DFT results

* La2PdAgGe2 (space group P-6m2), (11-20) surface, 4.4 Å thick film: HISS work function 3.96 eV
* Mg2LaPt2 (space group I4/mmm), (100) surface, 6.1 Å film: N12 work function 3.31 eV
* V6Mo2Mn (space group C2/m), (010) surface, 6.4 Å film: DFT-HSE06 work function 4.99 eV
* Ru3Rh (space group Imm2), (100) surface, 5.4 Å thick film: HSEsol work function 4.65 eV
* Ta2MoS5Se, neutral Se vacancy in a sheet, 36-atom supercell: GAM (remark: doubtful) work function 5.44 eV
* La3Bi2Se (space group P-3m1), (10-10) surface, 11.7 Å thick film: DFT-PBEsol work function 3.16 eV
* ZrTiC2 (space group R-3m), (11-20) surface, 4.8 Å thick film: r²SCAN+rVV10 work function 3.75 eV
* ScAgP2Se6, Bi substituting for Se in a sheet, 1 in 18: DFT (LDA) (remark: doubtful) work function 5.28 eV
* TaSn3S6Se2, neutral Sn vacancy (next to 6 S) in a sheet, 36-atom cell: EV93 (remark: doubtful) work function 5.84 eV
* LaAg3Zn2 (space group P63/mmc), (10-10) surface, 11.8 Å film: DFT-r2SCAN work function 3.89 eV
* Cu5Ge (space group C2/m), (100) surface, 11.4 Å thick film: DFT-PBEsol work function 4.35 eV
* antimony phosphide (SbP) (space group P-1), atomically thin sheet, 2-layer: r²SCAN+D3(BJ) (remark: doubtful) work function 4.54 eV
* fcc aluminum, (001) surface, 6.0 Å thick film: rSCAN (remark: doubtful) work function 4.54 eV; vs expt.: work function = 4.41 eV (fcc, (001) face)
* MoPt6Ni5 (space group Immm), (001) surface, 5.7 Å thick film: DFT-r2SCAN (remark: doubtful) work function 5.06 eV
* Si2Te, neutral Si vacancy (next to 4 Si) in a sheet, 24-atom supercell: optB86b-vdW (remark: doubtful) work function 4.58 eV
* SrMgAu2Ge2 (space group P-3m1), (11-20) surface, 8.9 Å film: DFT (LDA) work function 4.09 eV
* In2Se (space group Cmcm), (001) surface, 6.0 Å film: DFT-r2SCAN work function 3.34 eV
* TaNbC2 (space group P4/nmm), (100) surface, 6.3 Å thick film: DFT-r2SCAN work function 4.04 eV
* Pd2NiAu3Sn6 (space group C2/m), (110) surface, 8.1 Å thick film: WC work function 4.33 eV
* Mg5AgIn4 (space group P4/mmm), (110) surface, 9.2 Å thick film: DFT-PBEsol work function 3.99 eV
* WCo2Ni (space group I-4m2), (100) surface, 5.3 Å thick film: optPBE-vdW work function 4.87 eV
* Ba2Pd6GaAl (space group R-3), (11-20) surface, 10.0 Å thick film: DFT-r2SCAN work function 3.61 eV
* BaIrAs2 (space group Cmcm), (001) surface, 6.8 Å thick film: DFT-PBEsol work function 3.39 eV
* SrRhCoSi2 (space group I-4m2), (100) surface, 6.0 Å thick film: DFT-PBEsol work function 3.78 eV
* YAgAl (space group P-6m2), (11-20) surface, 9.1 Å film: DFT-PBEsol (remark: doubtful: the cells may differ in a second way, such as a distortion that only some of them made, so their differences needn't come from the stated change) work function 3.93 eV
* Ti2VCN2 (space group I4/mmm), (001) surface, 12.7 Å thick film: HISS work function 2.97 eV
* Mg4IrPtSi2 (space group P-6m2), (11-20) surface, 4.2 Å thick film: DFT (LDA) work function 3.81 eV
* MnCo2Al3 (space group P4/mmm), (110) surface, 8.0 Å film: DFT-PBEsol work function 4.84 eV
* Ag2Zn8Ga (space group C2/m), (100) surface, 20.1 Å film: DFT-PBEsol work function 4.31 eV
* TaCo3 (space group P63/mmc), (0001) surface, 8.2 Å film: DFT-HSE06 work function 4.69 eV
* Pt2NiGe4 (space group R-3m), (11-20) surface, 7.8 Å thick film: DFT-HSE06 work function 4.73 eV
* MgSc3Fe2 (space group P4/mmm), (110) surface, 6.6 Å thick film: DFT-r2SCAN work function 3.78 eV